| Formula | Space group | Case | Method | Remark | Isotropic part of the ¹⁷O hyperfine tensor [MHz] | A_dip(¹⁷O) (A∥ = A_iso + 2A_dip) [MHz] | e²qQ/h for ¹⁷O [MHz] | Atomic spin population (Voronoi partitioning) [electrons] |
|---|---|---|---|---|---|---|---|---|
| monoclinic HfO2 | P21/c | Mo on Hf's site, charge -3, spin 1/2, about C1 symmetry, nucleus: O with 2 Hf at 1.95 to 1.99 Å and 1 Mo at 2.04 Å, 2.04 Å from the atom with the most spin | PBEsol on HSE06 geometries | this charge is never the stable one | -0.95 | -9.42 | -2.57 | 0.065 |